## bare (10-10) face of hexagonal wurtzite ZnO, reaction Zn* + SnCl4(g) → [1 Sn in Zn's place, with 2 Cl adsorbed]* + ZnCl2(g) at a top Zn atom (originally bonded to 3 O), surface unit cell of 1.34 nm²
ωB97M-V//r²SCAN+rVV10 results
remark: not checked against measurements
reaction energy of the conversion: -1.75 eV